cubic ZnTe, start: HSE06 | G0W0@HSE06 | excess of the smallest direct quasiparticle bandgap over the fundamental one in one-shot GW from HSE06: 0.00 eV